Computed values

1. WMoN [I-4m2]: rSCAN (remark: doubtful: it includes the strain energy of another functional's geometry) formation energy -0.26 eV per atom
2. C15 ZrZn2 [Fd-3m]: DFT-LDA formation energy -0.36 eV per atom; vs experiment: formation enthalpy = -0.512 eV/atom (298 K)
3. GeSi4 [C2/m], +2% uniaxial strain along [010]: GFN1-xTB (tight binding) volume 22.6 Å³ per atom
4. HfGeO4 [Cmmm]: r²SCAN formation energy -2.71 eV per atom
5. Si-XII: GFN1-xTB (tight binding) bulk modulus 72 GPa; vs experiment: bulk modulus = 108 GPa (Si-XII (r8), pressure derivative fixed at 5, compression)
6. Hf2Zr2SnO10 [R-3m]: MACE-MPA-0 (machine-learned potential) elastic constant C44 166.8 GPa, Poisson's ratio (Hill average) 0.328, longitudinal speed of sound in a polycrystal 6.731 km/s, transverse speed of sound in a polycrystal 3.407 km/s, elastic Debye temperature 508.9 K
7. Ga4Br7 [R-3m], (0001) biaxial strain, ε = -0.75%: PET-MAD-S 1.6 (machine-learned potential) energy relative to the unstrained cell 0.385 meV/atom, mean in-plane stress, positive in tension -0.272 GPa
8. TiNb3O8 [Immm], 8 GPa: GGA-PBEsol volume 11.0 Å³ per atom